optB88-vdW//rev-vdW-DF2 run on the reaction Ru(CH3)* → Ru(CH2)* + H* on Ru(0001) (remark: this method puts whole depositions too far uphill) finished: surface reaction energy ΔE, each adsorbate in its own cell = 0.02 eV
RPBE//rev-vdW-DF2 run on dissociation of Mo(HBr)(NH)* into Mo(NH)* and HBr* on Mo/N-terminated β-Mo₂N(001) (remark: this method puts whole depositions too far uphill; the program warned about an electronic state) finished: surface reaction energy ΔE, each adsorbate in its own cell = 0.21 eV
optB88-vdW//rev-vdW-DF2 run on CNH₂* dissociation to CNH* + H* over the Ru/Si-terminated CsCl-type RuSi(110) slab (remark: not checked against measurements) finished: surface reaction energy ΔE, each adsorbate in its own cell = 0.18 eV
rev-vdW-DF2//r²SCAN+rVV10 run on bare W(110), reaction [C4H7O]* + MoOCl4 → Cl* + [C4H7O]MoOCl3* at a full inhibitor layer of butanal (bound by butanal → C4H7O* + ½ H2; 4.0 per nm²), 1.48 nm² cell (remark: not checked against measurements) finished: ΔEr for forming the adsorbed products from the non-interacting reactants = -1.36 eV
RPBE//r²SCAN+rVV10 run on bare bixbyite In2O3(111), reaction HfCl4 → HfCl3* + Cl* (dissociative adsorption), slab model with a 1.78 nm² lateral cell (remark: not checked against measurements) finished: reaction energy at the most stable site found, from separated reactants to product = -1.54 eV
RPBE//r²SCAN+rVV10 run on otherwise clean Si(001)-2×1, with one C atom in the nearest like top site that isn't bonded to the site, reaction SiH2Cl* → SiH2* + Cl* (decomposition of an adsorbed fragment; the group's Cl moves to a surface Si atom that is three or more bonds from its site, and its Si atom bonds to a surface Si atom that is two bonds from its site) at the two atoms of one dimer (Si-SiH2Cl and Si-Cl), 2.36 nm² cell (remark: not checked against measurements; a state with two lone dangling bonds may have a lower, spin-polarized form) finished: reaction energy (ΔE_rxn) = -0.17 eV
r²SCAN+rVV10//rev-vdW-DF2 run on COH* dissociation into OH* and C* on Ir(211) (remark: not checked against measurements) finished: surface reaction energy ΔE, each adsorbate in its own cell = -0.24 eV
rev-vdW-DF2//r²SCAN+rVV10 run on Cu(100), with half a layer of Cl in fourfold hollows (c(2×2)), reaction SiMe3(NMe2) → C5H14NSi* + H* (by C-H scission, on the surface's metal atoms; SiMe3(NMe2) = (dimethylamino)trimethylsilane), 1.01 nm² of surface per supercell (remark: not checked against measurements) finished: ΔEr for forming the adsorbed products from the non-interacting reactants = 0.23 eV
RPBE//rev-vdW-DF2 run on cleavage of chlorine from surface-bound AlCl₃, with AlCl₂ and Cl both staying adsorbed, on RuAl(100) terminated by aluminum (remark: this method puts whole depositions too far uphill) finished: surface reaction energy ΔE, each adsorbate in its own cell = 0.34 eV
optB88-vdW//rev-vdW-DF2 run on cleavage of iodine from surface-bound SiF₂I₂, with SiF₂I and I both staying adsorbed, on Mo₃Si(110) terminated by silicon (remark: not checked against measurements) finished: surface reaction energy ΔE, each adsorbate in its own cell = -0.65 eV
PBE0-D3(BJ) on r²SCAN+rVV10 geometries run on Si₄₀C₄₄H₆₀ model of a-SiC:H at 42 at% H, reaction Si-H + HF → Si-F + H2 of one molecule with one Si-H bond, for one reaction site picked to give a low-energy product, where H bonded to 1 Si is displaced from Si bonded to 1 H and 3 C, breaking a 1.5 Å bond (remark: the same calculation in r2SCAN+rVV10 missed its lab check on reaction energies; the glass is a bond-switching model) finished: E(reacted glass) + E(gas-phase by-product) − E(pristine glass) − E(gas-phase reactant) = -1.34 eV
optB88-vdW//r²SCAN+rVV10 run on amorphous MoO₃, OH coverage 4.1 nm⁻² (native MoOx model), reaction butanal → C4H7O* + H* (as an enolate), 1.46 nm² of surface per supercell (remark: not checked against measurements; one patch of a glass that a learned potential made) finished: ΔEr for forming the adsorbed products from the non-interacting reactants = -0.69 eV